Computed values

LDA predicts that a neutral Ga-on-As antisite (Ga_As) in Ga3InP3As (space group P3m1) (32-site supercell, all Δμ = 0 relative to the elemental phases) (remark: doubtful: it includes the strain energy of another functional's geometry) has a formation energy of 1.6 eV. RPBE gives a neutral C-on-Si antisite (C_Si) in 2H-SiC (space group P63mc) (36-atom supercell, C-rich conditions) a formation energy of 3.0 eV. LDA predicts that a neutral vacant Zr site (Va_Zr) in ZrSeTe (space group P3m1) (27-site supercell, all Δμ = 0 relative to the elemental phases) has a formation energy of 5.1 eV. MACE-MPA-0 (machine-learned potential) gives a neutral vacant W site (Va_W) (site 1 of 3) in MoW3GeSi7 (space group Cm) (36-site supercell, all Δμ = 0 relative to the elemental phases) a formation energy of 2.6 eV. PET-OMat-S (machine-learned potential) predicts that a neutral vacant Al site (Va_Al) (site 3 of 3) in InAl5N6 (space group P2/m) (24-site supercell, all Δμ = 0 relative to the elemental phases) has a formation energy of 7.3 eV. PBEsol gives a neutral Al vacancy in zinc-blende AlP (space group F-43m) (32-atom cell, P-rich) a formation energy of 4.1 eV. PET-OMat-S (machine-learned potential) gives a neutral Mn vacancy (12-fold site) in Mn6SnBi (space group P-6m2) (24-atom cell, from the pure elements) a formation energy of 1.0 eV. PBE+D3(BJ) gives a neutral vacant Se site (Va_Se) (site 3 of 4) in Mo3WS4Se4 (space group P3m1) (36-site supercell, all Δμ = 0 relative to the elemental phases) a formation energy of 2.9 eV. r²SCAN predicts that a neutral vacant S site (Va_S) in Co3S4 (space group I41/amd) (28-atom supercell, Co-rich conditions) (remark: doubtful: it includes the strain energy of another functional's geometry) has a formation energy of 1.0 eV. PBE gives a neutral vacant S site (Va_S) (next to 3 Sn) in SnHfS4 (space group P-3m1) (24-site supercell, all Δμ = 0 relative to the elemental phases) (remark: doubtful: it includes the strain energy of another functional's geometry) a formation energy of 1.3 eV. PBE predicts that a neutral vacant Sc site (Va_Sc) (site 1 of 3) in AlGa2Sc3N6 (space group Cm) (36-site supercell, all Δμ = 0 relative to the elemental phases) has a formation energy of 9.1 eV. SevenNet-0 (machine-learned potential) predicts that a neutral P-on-As antisite (site 6 of 6) in GaAl6PAs6 (space group P1) (28-atom cell, from the pure elements) has a formation energy of -0.2 eV. PBE gives a neutral Te vacancy (next to 3 Ca and 3 Mn) in CaMn2Te3 (space group P-3m1) (24-atom cell, from the pure elements) (remark: not the ground state; doubtful: it includes the strain energy of another functional's geometry) a formation energy of 2.9 eV. PBE+D3 gives a neutral vacant Zn site (Va_Zn) in ZnTe (space group I-4m2) (+1.5% biaxial (001) strain, 32-atom supercell, Zn-rich conditions) (remark: doubtful: it includes the strain energy of another functional's geometry) a formation energy of 2.2 eV. WC predicts that a neutral vacant Ge site (Va_Ge) (site 1 of 5) in Ge5Si7 (space group P3m1) (36-atom supercell, Ge-rich conditions) (remark: doubtful: it includes the strain energy of another functional's geometry) has a formation energy of 3.1 eV. PBE gives a neutral vacant Ge site (Va_Ge) (site 2 of 2) in Ge5SiN8 (space group I-4) (28-site supercell, all Δμ = 0 relative to the elemental phases) (remark: doubtful: it includes the strain energy of another functional's geometry) a formation energy of 7.2 eV. SevenNet-l3i5 (machine-learned potential) gives a neutral vacant Sc site (Va_Sc) in Sc2LaS4I (space group P4/mmm) (32-site supercell, all Δμ = 0 relative to the elemental phases) a formation energy of 5.9 eV. PBEsol predicts that a neutral Ga interstitial (Ga_i) in Ga4PAs3 (space group R3m) (32-site supercell, all Δμ = 0 relative to the elemental phases) (remark: doubtful) has a formation energy of 2.7 eV. PBEsol gives a neutral Ba vacancy in Ba2ZrTiO6 (space group Fm-3m) (30-atom cell, from the pure elements) a formation energy of 8.9 eV. PBE gives a neutral vacant Sb site (Va_Sb) in TaK3Sb2O9 (space group P-3m1) (30-site supercell, all Δμ = 0 relative to the elemental phases) (remark: doubtful: it includes the strain energy of another functional's geometry) a formation energy of 10.8 eV. PBE gives a neutral In interstitial (In_i) in wurtzite InN (space group P63mc) (36-atom supercell, In-rich conditions) (remark: doubtful: it includes the strain energy of another functional's geometry) a formation energy of 6.5 eV. SevenNet-0 (machine-learned potential) gives a neutral Ga-on-P antisite (Ga_P) (site 2 of 6) in AlGa5P6 (space group P3m1) (36-site supercell, all Δμ = 0 relative to the elemental phases) a formation energy of 1.4 eV. PET-OMat-S (machine-learned potential) gives a neutral Sn vacancy (next to 6 Se) in Sn2SSe (space group R-3m) (32-atom cell, from the pure elements) a formation energy of 0.6 eV. PBEsol gives a neutral H interstitial defect (H_i) in Al4GaAs5 (space group Cm) (30-site supercell, all Δμ = 0 relative to the elemental phases) (remark: doubtful: it includes the strain energy of another functional's geometry) a formation energy of 1.5 eV.